transition-state theory on optB88-vdW//r²SCAN+rVV10 gives the reaction HfCp(NMe2)3 → C11H22HfN3* + H* (by C-H scission; HfCp(NMe2)3 = (cyclopentadienyl)tris(dimethylamido)hafnium) at a full inhibitor layer of diethyl sulfide (bound by Et2S → C2H5S* + C2H5*; 2.7 per nm²) on pristine W(110) (surface cell area 1.48 nm², p = 10 Pa) (remark: not checked against measurements; assumes that the H is carried off; the inhibitors move aside, over an unknown barrier; with estimated vibrations) a log10 of the net rate per site in s⁻¹, ignoring competing reactions (150 °C) of -14.2, a log10 of the net rate per site in s⁻¹, ignoring competing reactions (250 °C) of -12.8 and a log10 of the net rate per site in s⁻¹, ignoring competing reactions (350 °C) of -11.9.
transition-state theory on HSE06-D3(BJ)//r²SCAN+rVV10 gives the reaction [CHO2]* + MoO2Cl2 → Cl* + [CHO2]MoO2Cl at a full inhibitor layer of HCOOH (bound by HCOOH + OH* → CHO2* + H2O; 4.1 per nm²) on amorphous SiO2 with 4.1 OH per nm² (1.45 nm² cell, gas at 10 Pa) (remark: not checked against measurements; an unconfirmed saddle; one patch of a glass that a learned potential made; the slab has a lower form; with estimated vibrations) a log10 of the net rate per site in s⁻¹, ignoring competing reactions (250 °C) of -10.9, a log10 of the net rate per site in s⁻¹, ignoring competing reactions (400 °C) of -8.5 and a log10 of the net rate per site in s⁻¹, ignoring competing reactions (550 °C) of -7.0.
transition-state theory on r²SCAN+rVV10 gives the reaction [C11H19O2]* + HfCp(NMe2)3 → NMe2* + [C11H19O2]Hf(C5H5)(NMe2)2 (HfCp(NMe2)3 = (cyclopentadienyl)tris(dimethylamido)hafnium) at a full inhibitor layer of 2,2,6,6-tetramethyl-3,5-heptanedione (enol) (bound by Hthd + NH2* → C11H19O2* + NH3; 1.7 per nm²), less one molecule per cell, on amorphous Si3N4, surface groups: 4.3 NH2/nm² + 4.3 NH/nm² (surface cell area 1.16 nm², p = 10 Pa) (remark: not checked against measurements; from a constrained structure, not a true saddle; its edge-sharing tetrahedra may be unusually reactive; one patch of a glass that a learned potential made; the final products' energy is unknown; the reference layer relaxed to a lower form; the slab has a lower form; with estimated vibrations) a log10 of the net rate per site in s⁻¹, ignoring competing reactions (150 °C) of -58.7, a log10 of the net rate per site in s⁻¹, ignoring competing reactions (250 °C) of -48.4 and a log10 of the net rate per site in s⁻¹, ignoring competing reactions (350 °C) of -41.4.
transition-state theory on optB88-vdW//r²SCAN+rVV10 gives the reaction Ru(tmm)(CO)3 → C7H5O3Ru* + H* (by C-H scission; Ru(tmm)(CO)3 = tricarbonyl(trimethylenemethane)ruthenium) at a full inhibitor layer of CF3COOH (bound by CF3COOH → C2O2F3* + ½ H2; 6.3 per nm²), less one molecule per cell, on pristine Ru(0001) (surface cell area 1.57 nm², p = 10 Pa) (remark: not checked against measurements; from a constrained structure, not a true saddle; the inhibitors move aside, over an unknown barrier; the top may be a constrained point on the way into the layer; with estimated vibrations) a log10 of the net rate per site in s⁻¹, ignoring competing reactions (150 °C) of -24.9, a log10 of the net rate per site in s⁻¹, ignoring competing reactions (250 °C) of -20.5 and a log10 of the net rate per site in s⁻¹, ignoring competing reactions (350 °C) of -17.4.
transition-state theory on optB88-vdW//r²SCAN+rVV10 predicts that the reaction MoCl5 → MoCl4* + Cl* at a full inhibitor layer of ethanethiol (bound by EtSH + OH* → C2H5S* + H2O; 4.5 per nm²) on a-Al2O3 (7.2 OH/nm²) (surface cell area 1.11 nm², p = 10 Pa) (remark: not checked against measurements; a surface atom is drawn up, over an unknown barrier; from a constrained structure, not a true saddle; one patch of a glass that a learned potential made; the product can fall back, so it assumes a further step that takes 1 s; the slab has a lower form; with estimated vibrations) has a log10 of the net rate per site in s⁻¹, ignoring competing reactions (250 °C) of -12.6, a log10 of the net rate per site in s⁻¹, ignoring competing reactions (400 °C) of -11.6 and a log10 of the net rate per site in s⁻¹, ignoring competing reactions (550 °C) of -12.0.
transition-state theory on optB88-vdW//r²SCAN+rVV10 predicts that the reaction Mo(NtBu)2(NMe2)2 → Mo(NtBu)(NMe2)2* + NtBu* (Mo(NtBu)2(NMe2)2 = bis(tert-butylimido)bis(dimethylamido)molybdenum) at a full inhibitor layer of (dimethylamino)trimethylsilane (bound by SiMe3(NMe2) → SiC5H14N* + ½ H2; 2.0 per nm²) on pristine Mo(110) (surface cell area 1.54 nm², p = 10 Pa) (remark: not checked against measurements; from a constrained structure, not a true saddle; its electronic state is in doubt; the final products' energy is unknown; the inhibitors move aside, over an unknown barrier; with estimated vibrations) has a log10 of the net rate per site in s⁻¹, ignoring competing reactions (150 °C) of -43.2, a log10 of the net rate per site in s⁻¹, ignoring competing reactions (250 °C) of -36.2 and a log10 of the net rate per site in s⁻¹, ignoring competing reactions (350 °C) of -31.4.
transition-state theory on r²SCAN+rVV10 predicts that the reaction MoCl5 → MoCl4* + Cl* at a full inhibitor layer of butanal (bound by butanal → C4H7O* + ½ H2; 5.6 per nm²), less one molecule per cell, on clean TiN(100) (surface cell area 1.78 nm², p = 10 Pa) (remark: not checked against measurements; a product has no bond to the surface, and might desorb; from a constrained structure, not a true saddle; its electronic state is in doubt; the adsorbed precursor is ionized, so this holds only at about one per cell; the product can fall back, so it assumes a further step that takes 1 s; with estimated vibrations) has a log10 of the net rate per site in s⁻¹, ignoring competing reactions (250 °C) of 2.5, a log10 of the net rate per site in s⁻¹, ignoring competing reactions (400 °C) of 1.1 and a log10 of the net rate per site in s⁻¹, ignoring competing reactions (550 °C) of -1.7.